Simulation summary

| crystal | method | remark | result |
|---|---|---|---|
| CuAu(101)/Sn-ended SrSnO3(010) stack | r2SCAN+rVV10 with HSE06 band edges | - | n-type SBH 1.15 eV |
| R-3m KTbS2(0001) on I4/mmm SrO2(001) | r2SCAN+rVV10 with HSE06 band edges | 4f levels left out | hole barrier from KTbS2 into SrO2 3.45 eV; electron barrier from SrO2 into KTbS2 1.88 eV |